{"formula": "Y-substituted wurtzite AlN (33.3% cation-site substitution)", "case": "biaxially strained (+3%) (0001) film, single Al32Y16N48 SQS, coherent polarization reversal through the layered hexagonal phase", "xc": "r2SCAN+rVV10", "remark": "not checked against measurements", "activation barrier for ferroelectric switching [meV per formula unit]": 192.4, "energy difference between the reversed and initial states at fixed dopant positions [meV per formula unit]": 0.7}
{"formula": "Ga_Si defect near the interface of Si3N4 with the polar faces of GaN", "case": "depth 5.6 Å in a-Si3N4 from interface 1 with the Ga face (0001) of GaN, site with 4 N neighbours", "xc": "HISS", "remark": "one site in one model; includes a wider rearrangement of the stack; involves a charge at which the stack's own anions bond to each other; its depth differs with its charge; the same calculation in HSE06 missed its lab check", "defect transition level (+1/-1) above EV of GaN [eV]": 1.98}
{"formula": "gallium nitride", "case": "Li–Be defect pair (Li_Ga–Be_i), charge +1, spin 1/2, about Cs symmetry, nucleus: Li with 4 N at 1.91 to 1.98 Å, 1 Be at 1.93 Å and 3 Ga at 2.28 to 2.40 Å, part of the defect, 1.93 Å from the atom with the most spin", "xc": "PBEsol on HSE06 geometries", "a_iso(⁷Li) [MHz]": 6.82, "anisotropic ⁷Li hyperfine constant b (A∥ = a + 2b) [MHz]": 2.57, "e²qQ/h for ⁷Li [MHz]": -0.14, "local spin population from Voronoi analysis [electrons]": 0.020}
{"formula": "reaction CH3C(O)CHC(CH2)O* → CH3C(O)CHCCH2* + O* on Si-terminated IrSi(011) (axes b < a < c) precovered with 2.5 OH per nm²", "case": "1.57 nm² surface supercell", "xc": "harmonic transition-state theory on RPBE//rev-vdW-DF2", "log10 of the forward rate constant in s⁻¹ at 200 °C": 3.3, "log10 of the forward rate constant in s⁻¹ at 300 °C": 5.2, "log10 of the forward rate constant in s⁻¹ at 400 °C": 6.6, "log10 of the reverse reaction rate per site in s⁻¹ at unit coverages and 300 °C": 11.5}
{"formula": "o-hafnium oxide", "sg": "Pca21", "case": "Mg–Sc defect pair (Mg_Hf–Sc_Hf), charge 0, spin 1/2, about C1 symmetry, nucleus: Hf with 7 O at 2.03 to 2.26 Å, 4.61 Å from the atom with the most spin", "xc": "r2SCAN on HSE06 geometries", "remark": "a lower, rearranged state exists; the electron may be partly the host's own; the isotropic part lacks core polarization", "isotropic hyperfine coupling constant of ¹⁷⁷Hf [MHz]": 4.03, "¹⁷⁷Hf anisotropic hyperfine parameter b (A∥ = a + 2b) [MHz]": 1.55}
{"formula": "Pd at the Σ13 (431)[-111] symmetric tilt grain boundary in fcc Cu", "case": "one solute atom per 0.98 nm²", "xc": "r²SCAN", "remark": "only its sign was checked against measurements", "effect of solute on work of separation, per solute atom, Rice-Wang (positive = cohesion-enhancing, negative = embrittling), ground-state solute site on either fracture surface [eV]": 0.20, "ΔW_sep per unit area with the solute on its preferred fracture surface, at the most stable site [J m-2]": 0.03}
{"formula": "third saddle point along the reaction coordinate for Zr–O cleavage by HF2⁻ in water (ZrO2 modeled as a Zr(OH)3-OZr(OH)3 cluster)", "case": "2 further explicit waters, etchant at 1 mol/L, a path on which the metal first binds the new group; at this point: H transfer", "xc": "ωB97M-V/SMD//B3LYP-D4", "Zr-O Wiberg bond order (bond to the leaving group)": 0.54, "IAO net charge q(Zr) of the central atom [e]": 1.81, "leaving-oxygen IAO charge [e]": -0.89}
{"formula": "AbC AcB-stacked ZrSSe on SnS2, with ZrSSe ordered S-Zr-Se from the bottom", "case": "atomic planes listed from the bottom, A/B/C for anions, layers strained to share one in-plane unit cell", "xc": "r2SCAN+rVV10", "remark": "not checked against measurements", "energy of the valence band top at the Gamma point measured from the vacuum level above [eV]": -6.162, "fraction of the VBM probability density in layer 1 from the bottom [%]": 0.00, "fraction of the VBM probability density in layer 2 from the bottom [%]": 100, "CBM at M vs. vacuum (top surface) [eV]": -5.377, "contribution of layer 1 from the bottom to the conduction band minimum [%]": 45, "contribution of layer 2 from the bottom to the conduction band minimum [%]": 55}
{"formula": "Ti at the coincidence-lattice interface between Ir(111) and Si-terminated 3C-SiC(111)", "case": "solute coverage 1 atom per 0.77 nm², 4:3 coincidence cell, 30° rotation, SiC strained 1.9% and 1.9%", "xc": "GGA-PBEsol", "remark": "the same calculation in r2SCAN missed its lab check; an idealized interface, with no sites tried inside the SiC; the conductor would break within itself first", "Rice-Wang change in work of separation per solute atom, solute on the Ir fracture surface (negative if embrittling) [eV]": -0.20}
{"formula": "YAG (Y3Al5O12)", "sg": "Ia-3d", "case": "interstitial Li", "xc": "HSE", "remark": "a lower state may be missing; a further charge may be stable; this method missed its lab check", "most positive stable charge state [e]": 1, "lowest stable charge state q [e]": 0.00}
{"formula": "c-boron nitride", "case": "Ge interstitial migration, path: the lowest for long-range travel, charge 0", "xc": "GGA-PBEsol", "remark": "not checked against measurements", "migration barrier [eV]": 5.36, "pressure derivative of the migration barrier, dE_m/dP [Å^3]": -0.5, "rate of change of the diffusion barrier with equibiaxial tensile strain in the (001) plane, lowest value over orientations [meV/%]": -72, "biaxial strain sensitivity of the activation energy for migration, (001) plane, tension positive, signed maximum over orientations [meV/%]": 73, "min. dE_m/dε over orientations (uniaxial stress ∥ [110], tensile ε > 0) [meV/%]": -125, "max. dE_m/dε over orientations (uniaxial stress ∥ [110], tensile ε > 0) [meV/%]": 115}
{"formula": "missing O atom near the interface of noncrystalline SiO2 with the β-Ga2O3(-201) surface", "case": "β-Ga2O3 side of interface 2, 1.7 Å deep, site bound to 3 Ga atoms", "xc": "HSE", "remark": "one site in one model", "total spin magnetic moment (q = +2) [Bohr magnetons]": 0.00, "minimum Ga–Ga distance across the vacancy (q = +2) [Å]": 3.43}